compound; system; theory; remark; ionization potential [eV]
VCrCl₆; isolated sheet, +1% uniaxial strain in its plane, at right angles to a shortest lattice vector, other dimensions held; r2SCAN meta-GGA; doubtful: a control may not isolate what it is meant to, or may not be quite as described; 6.61